Ge₂TeS₂Se, ultrathin sheet | HSE06 (remark: doubtful: this k-mesh is coarse for a metal) | work function φ 5.48 eV